compound, space group, case, theory, remark, surface energy σ [J/m^2]
(132) Nb3Co3CuInSn2 surface, Imm2, no spin, r2SCAN, may be polar, 2.04
(0001) Zr30BeIn4CBi18 surface, P-31m, -, r2SCAN, -, 1.04
(310) Fe3Co4Si surface, Im-3m, -, r2SCAN, -, 2.85
TaNb2Re3, Pm, (101) surface, r2SCAN, -, 3.03
(100) Sc6InGa surface, Fm-3m, -, r2SCAN, -, 1.23
Fe10O11, C2, (001) surface, r2SCAN+U+rVV10, -, 0.32
Ga4Sb3As, P3m1, (01-11) surface, r2SCAN+rVV10, -, 0.76
(111) AgCu2VTe4 surface, P-42m, -, r2SCAN+rVV10, may be polar, 0.62
(111) FeRh3 surface, Pm-3m, -, r2SCAN, -, 2.12
Sr8Zn4Ta3SbO20F4, P-1, (100) surface, r2SCAN+rVV10, -, 1.27
Gd3ZrO5N, Cmc21, (010) surface, r2SCAN, -, 1.25
(311) RbBaScWO6 surface, F-43m, -, r2SCAN, may be polar, 1.20
Lu4Pd3, I4/mmm, (110) surface, r2SCAN, -, 1.15
(021) Pt2B surface, Cmcm, -, r2SCAN+rVV10, -, 1.69
(103) K2Li2CuGaSe4 surface, Ibam, -, r2SCAN, -, 0.39
(11-20) Ti2Os3Ge surface, P-3m1, -, r2SCAN, -, 2.76